| Compound | Symmetry | Method | Bulk modulus [GPa] |
|---|---|---|---|
| CaCuAuSiSe$_4$ | C2 | PET-OMat-S+D3(BJ) (machine-learned potential) | 42 |